Computed values

Task: estimate the r2SCAN on r2SCAN+rVV10 geometries result for the reaction Si-H + H2S → Si-SH + H2 of one molecule with one Si-H bond in a-SiN:H ([H] = 20 at.%, cell composition Si44N62H26) (mean of representative bonds, n = 3) (remark: barely checked against measurements; the glass is a bond-switching model; probably about 0.2 eV too low, to judge by coupled cluster on molecules).
Answer: transition state energy ETS (referenced to the free gas and pristine glass) 2.40 eV

Q: What does optB88-vdW//r2SCAN+rVV10 give for the reaction RuCp2 → C10H9Ru* + H* (by C-H scission; RuCp2 = bis(cyclopentadienyl)ruthenium) at a full inhibitor layer of 3-hexyne (bound by hexyne → C6H9* + ½ H2; 2.7 per nm²), less one molecule per cell, on bare Cu(111) (1.48 nm² cell) (remark: not checked against measurements; an unconfirmed saddle; the inhibitors move aside, over an unknown barrier)?
A: The ETS − E(separated reactants) is 0.55 eV, the barrier height measured from the adsorbed state is 1.54 eV and the ΔETS = ETS(with inhibitor) − ETS(without inhibitor), best site on each surface is 0.14 eV.

Task: estimate the optB88-vdW//r2SCAN+rVV10 result for the reaction [S]* + HfCl4 → Cl* + [S]HfCl3* at a full inhibitor layer of benzenethiol (bound by PhSH → C6H5* + S* + ½ H2; 2.0 per nm²) on clean W(110) surface (1.48 nm² surface unit cell) (remark: not checked against measurements).
Answer: ETS − E(separated reactants) -0.99 eV, barrier height measured from the adsorbed state 0.24 eV, energy of the adsorbed products relative to the separated reactants -1.02 eV and reaction energy from the separated reactants to the separated products 3.49 eV

Q: What does rev-vdW-DF2//r2SCAN+rVV10 give for the reaction Ti(NMe2)4 → C8H23N4Ti* + H* (by C-H scission; Ti(NMe2)4 = tetrakis(dimethylamido)titanium) at a full inhibitor layer of aniline (bound by aniline → C6H6N* + ½ H2; 1.9 per nm²) on clean Ru(0001) surface (1.57 nm² surface unit cell) (remark: not checked against measurements)?
A: The ETS − E(separated reactants) is -0.10 eV, the barrier height measured from the adsorbed state is 0.72 eV, the ΔETS = ETS(with inhibitor) − ETS(without inhibitor), best site on each surface is 2.55 eV and the energy of the adsorbed products relative to the separated reactants is -0.81 eV.

Task: estimate the ωB97M-V//r2SCAN+rVV10 result for the reaction [C2H3O2]* + Hf(NEtMe)4 → NEtMe* + [C2H3O2]Hf(NEtMe)3 (Hf(NEtMe)4 = tetrakis(ethylmethylamido)hafnium) at a full inhibitor layer of acetic acid (bound by AcOH + OH* → C2H3O2* + H2O; 3.4 per nm²), less one molecule per cell, on non-crystalline SiO2 with 4.1 surface OH groups per square nanometer (1.45 nm² surface unit cell) (remark: not checked against measurements; from a constrained structure, not a true saddle; one patch of a glass that a learned potential made; the slab has a lower form).
Answer: ETS − E(separated reactants) -0.60 eV and barrier height measured from the adsorbed state 0.41 eV

Task: estimate the rev-vdW-DF2//r2SCAN+rVV10 result for the reaction MoO2Cl2 → MoO2Cl* + Cl* at a full inhibitor layer of trichloro(propyl)silane (bound by Si(nPr)Cl3 → SiC3H7Cl2* + Cl*; 1.7 per nm²), less one molecule per cell, on bare TiN(100) (1.78 nm² cell) (remark: not checked against measurements; its electronic state is in doubt).
Answer: ETS − E(separated reactants) -2.60 eV, barrier height measured from the adsorbed state 1.06 eV, ΔETS = ETS(with inhibitor) − ETS(without inhibitor), best site on each surface 0.65 eV and energy of the adsorbed products relative to the separated reactants -2.75 eV

Q: What does optB88-vdW//r2SCAN+rVV10 give for the reaction N-[C4H8O]* + Hf(NEtMe)4 → N-Hf(NEtMe)3* + [C4H8O]NEtMe* (Hf(NEtMe)4 = tetrakis(ethylmethylamido)hafnium) at a full inhibitor layer of butanal (bound by butanal → C4H8O*; 0.9 per nm²) on a-Si3N4 slab terminated by NH2 (4.3 nm⁻²) and NH (4.3 nm⁻²) (1.16 nm² surface unit cell) (remark: not checked against measurements; an unconfirmed saddle; its edge-sharing tetrahedra may be unusually reactive; one patch of a glass that a learned potential made; the slab has a lower form)?
A: The ETS − E(separated reactants) is 0.89 eV.

Task: estimate the HSE06-D3(BJ)//r2SCAN+rVV10 result for the reaction O-H* + HfCl4 → O-HfCl3* + HCl at a full inhibitor layer of iodoethane (bound by EtI → C2H5* + I*; 1.7 per nm²), less one molecule per cell, on non-crystalline HfO2 with 6.7 surface OH groups per square nanometer (1.19 nm² surface unit cell) (remark: not checked against measurements; one patch of a glass that a learned potential made).
Answer: ETS − E(separated reactants) -1.18 eV, barrier height measured from the adsorbed state 1.54 eV, ΔETS = ETS(with inhibitor) − ETS(without inhibitor), best site on each surface 0.59 eV, energy of the adsorbed products relative to the separated reactants -1.91 eV and reaction energy from the separated reactants to the separated products -1.28 eV

Q: What does r2SCAN+rVV10 give for the reaction [C5H13O2Si]* + Ru(tmm)(CO)3 → [C5H13O2Si]Ru(tmm)(CO)2* + CO (Ru(tmm)(CO)3 = tricarbonyl(trimethylenemethane)ruthenium) at a full inhibitor layer of trimethoxy(propyl)silane (bound by Si(nPr)(OMe)3 → SiC5H13O2* + CH2O* + ½ H2; 2.0 per nm²) on clean Mo(110) surface (1.54 nm² surface unit cell) (remark: not checked against measurements; from a constrained structure, not a true saddle)?
A: The ETS − E(separated reactants) is 1.50 eV and the barrier height measured from the adsorbed state is 2.19 eV.

Q: What does rev-vdW-DF2//r2SCAN+rVV10 give for the reaction [C6H6N]* + WCl5 → Cl* + [C6H6N]WCl4 at a full inhibitor layer of aniline (bound by aniline + OH* → C6H6N* + H2O; 4.5 per nm²) on amorphous Al2O3 with 7.2 OH per nm² (1.11 nm² cell) (remark: not checked against measurements; one patch of a glass that a learned potential made; the slab has a lower form; the top may be a constrained point on the way into the layer)?
A: The ETS − E(separated reactants) is 2.12 eV and the barrier height measured from the adsorbed state is 2.54 eV.

Task: estimate the HSE06-D3(BJ)//r2SCAN+rVV10 result for the reaction [C4H9S]* + MoCl5 → Cl* + [C4H9S]MoCl4 at a full inhibitor layer of butanethiol (bound by BuSH + OH* → C4H9S* + H2O; 2.7 per nm²), less one molecule per cell, on non-crystalline TiO2 with 4.1 surface OH groups per square nanometer (1.46 nm² surface unit cell) (remark: not checked against measurements; from a constrained structure, not a true saddle; one patch of a glass that a learned potential made; the products lie above the transition state).
Answer: ETS − E(separated reactants) -1.57 eV

Task: estimate the r2SCAN+rVV10 result for the reaction [C2H6N]* + HfCl4 → Cl* + [C2H6N]HfCl3 at a full inhibitor layer of (dimethylamino)trimethylsilane (bound by SiMe3(NMe2) → SiC3H9* + C2H6N*; 1.3 per nm²) on pristine C54-TiSi2(001) (1.57 nm² surface unit cell) (remark: not checked against measurements; from a constrained structure, not a true saddle; the slab has a lower form; the top may be a constrained point on the way into the layer).
Answer: ETS − E(separated reactants) -0.64 eV